Compound	Space group	System	Functional	Remark	Result
trigonal Cd1 Na2 S1 Te1	P3m1	+2.25% shear strain between [1-100] and [0001]	rVV10	-	calculated band gap 1.10 eV
tetragonal Ba2 F2 O1 Se2 V2	I4/mmm	-	BEEF-vdW	not the ground state	net magnetic moment 0.63 μB per atom
C49 hafnium digermanide	-	-0.75% biaxial strain in the (001) plane	PET-MAD-S 1.6 (machine-learned potential)	-	lowest optical phonon at the zone centre (negative if imaginary) 76.91 cm⁻¹
orthorhombic Cu1 In1 Pt2	Pmmm	-	LDA (VWN)	-	density of states within about 0.2 eV of the Fermi level 0.260 states/eV per atom; mean Fermi velocity 8.897 10⁵ m/s
tetragonal Al5 N6 Sc1	P-4m2	-	MS1	-	calculated band gap 3.04 eV
orthorhombic Mg1 O4 Si1 Zn1	Cmc21	-	HSE06	doubtful: the cell and its end members may not have kept one structure	energy of mixing from Mg2SiO4 and Zn2SiO4 in the Cmc21 structure 0.888 meV/atom
tetragonal Pb5 Se4 Te1	I4/mmm	-	PBEsol	without LO-TO splitting	highest zone-center phonon frequency 138 cm⁻¹
tetragonal Mo2 Ti3 Zn1	P4/mmm	-	HSE06	-	formation energy -0.10 eV per atom